Calculated properties

Hf2GaAl [P21/m]
functional: r2SCAN
mean Bader charge on hafnium atoms: 1.03 e
mean Bader charge on gallium atoms: -1.77 e
mean Bader charge on aluminum atoms: -0.28 e

orthorhombic strontium yttrium zinc silicide Sr2YZn4Si4 [Immm, orthorhombic]
functional: r2SCAN
free-carrier plasma frequency: 3.50 eV
root mean square (RMS) electron velocity on the Fermi surface: 4.98 ×10⁵ m/s
product of electrical resistivity ρ and carrier mean free path λ: 21.7 ×10⁻¹⁶ Ω m²
ħω_p,min: 1.94 eV
largest principal plasma frequency: 4.13 eV
product of bulk resistivity and mean free path (ρ0λ) along the optimal axis: 16.5 ×10⁻¹⁶ Ω m²

trigonal intermetallic YGaSn [P3m1, trigonal]
functional: r2SCAN
absorption cross section per particle volume (C_abs/V) for a small sphere immersed in water, 400 to 700 nm: 10 μm²/μm³
absorption cross section per particle volume (C_abs/V) for a small sphere immersed in water, 700 to 1350 nm: 4.2 μm²/μm³

tetragonal intermetallic Mn2Ni9Zn [P4/mmm, tetragonal]
functional: r2SCAN
elastic constant C11: 259 GPa
elastic constant C12: 155 GPa
elastic constant C13: 158 GPa
elastic constant C33: 249 GPa
elastic constant C44: 139 GPa
elastic constant C66: 137 GPa